First-principles data

With r²SCAN, we obtain for NiPd3Ge2 [Ibam] a Ni 3d partial density of states at the Fermi level per eV per Ni atom of 0.22, a Pd 4d partial density of states at the Fermi level per eV per Pd atom of 0.087, a Ge 4s partial density of states at the Fermi level per eV per Ge atom of 0.036 and a Ge 4p partial density of states at the Fermi level per eV per Ge atom of 0.17.
Calculations on Ni2Zr2Hf [P4/mbm] with r²SCAN yield a Hf 5d partial density of states at the Fermi level per eV per Hf atom of 1.25, a Zr 4d partial density of states at the Fermi level per eV per Zr atom of 0.98 and a Ni 3d partial density of states at the Fermi level per eV per Ni atom of 0.41.